DFT results

Formula	Case	Theory	Remark	Result
low-density a-InGaZnO4 (ρ = 4.75 g/cm³)	In atom (neighbours O at 2.08, 2.15, 2.18, 2.27 and 2.34 Å; H at 1.88 Å; nearest metal Ga at 2.97 Å; 1.88 Å from the defect) at interstitial H (charge -1; as H on metal; nearest metals In at 1.9 Å, In at 2.1 Å, In at 2.8 Å, In at 2.8 Å and Zn at 2.9 Å)	r2SCAN ΔSCF	not checked against measurements; a learned potential made the glass; the structure isn't a minimum in HSE06; usually not the lowest form at this charge; without the cell's charged background, about 0.2 eV higher per unit of positive charge	indium 3d core-level binding energy minus its mean value in the film without defects 0.03 eV
bixbyite indium(III) oxide	W–O defect pair (W_{In}–O_{i}), charge +3, on the In site with 6 O at 2.13 to 2.23 Å, atom: In with 6 O at 2.08 to 2.39 Å, 3.4 Å from the defect	PBEsol ΔSCF on r2SCAN geometries	such values missed their lab check, which had only other elements	In 3d binding energy shift with respect to the corresponding site in the pristine bulk 1.20 eV; In 3d XPS chemical shift vs. the mean of all indium sites in the defect-free crystal 1.22 eV
amorphous oxide with a metal composition of In:Ga:Zn = 3:1:1	In atom (neighbours O at 2.13, 2.16, 2.20, 2.26 and 2.57 Å; H at 1.79 Å; nearest metal Ga at 3.01 Å; 1.79 Å from the defect) at interstitial H (charge -1; as H on metal; nearest metals In at 1.8 Å, Ga at 1.8 Å, In at 3.1 Å, Ga at 3.1 Å and In at 3.4 Å)	HSE06 ΔSCF on r2SCAN geometries	not checked against measurements; a learned potential made the glass; usually not the lowest form at this charge; without the cell's charged background, about 0.2 eV higher per unit of positive charge	indium 3d core-level binding energy minus its mean value in the film without defects -0.32 eV
amorphous oxide with a metal composition of In:Ga:Zn = 2:1:1	In atom (neighbours O at 2.10, 2.14, 2.19 and 2.25 Å; H at 1.83 Å; nearest metal Ga at 3.17 Å; 1.83 Å from the defect) at an O vacancy holding one H (charge +1; as H on metal; the missing O was bonded to 2 In and 1 Ga; nearest metals In at 2.1 Å, In at 2.1 Å, Ga at 2.8 Å, Zn at 3.7 Å and Ga at 3.9 Å)	r2SCAN ΔSCF	not checked against measurements; a learned potential made the glass; includes a lasting rearrangement of the glass; without the cell's charged background, about 0.2 eV higher per unit of positive charge	indium 3d core-level binding energy minus its mean value in the film without defects 0.32 eV